Simulation summary

We ran PET-OMat-S (machine-learned potential) on NaAg2ScCl6 (R3) (remark: without LO-TO splitting) and found that its highest zone-center phonon is 269 cm⁻¹.
We ran PET-OMat-S (machine-learned potential) on Ca1 Ga1 Ni2 Si1 (I4mm) (remark: without LO-TO splitting) and found that its highest zone-center phonon is 360 cm⁻¹.
When As1 In5 N1 P3 (Imm2) is calculated with SevenNet-l3i5 (machine-learned potential) (remark: without LO-TO splitting), the highest zone-center phonon is 387 cm⁻¹.
When In4 S1 Se3 (R3m) (ε_biax = -1% in the (0001) plane) is calculated with r2SCAN+D3(BJ) (remark: without LO-TO splitting), the highest zone-center phonon is 274 cm⁻¹.
We ran r²SCAN on SrCaSb4 (P-1) (+1% biaxial strain in the (001) plane) (remark: without LO-TO splitting) and found that its highest zone-center phonon is 170 cm⁻¹.
We ran LDA on Bi1 Ga1 O4 (Cmmm) (remark: without LO-TO splitting) and found that its highest zone-center phonon is 721 cm⁻¹.
When La2AsTe (R-3m) is calculated with vdW-DF3-opt1 (remark: without LO-TO splitting), the highest zone-center phonon is 174 cm⁻¹.
We ran GGA-PBEsol on Pd6 Sc1 Zr1 (P4/mmm) (remark: without LO-TO splitting) and found that its highest zone-center phonon is 213 cm⁻¹.
We ran r²SCAN on As1 Ga5 P2 Sb2 (R3m) (remark: without LO-TO splitting) and found that its highest zone-center phonon is 360 cm⁻¹.
When CaMgSe2 (P4/mmm) is calculated with r²SCAN (remark: without LO-TO splitting), the highest zone-center phonon is 242 cm⁻¹.
We ran MACE-MPA-0 (machine-learned potential) on Fe1 Ni4 Pd1 (F-43m) (remark: without LO-TO splitting) and found that its highest zone-center phonon is 392 cm⁻¹.
We ran HSE on As2 Nb1 Si2 Ti1 (P4mm) (remark: without LO-TO splitting) and found that its highest zone-center phonon is 427 cm⁻¹.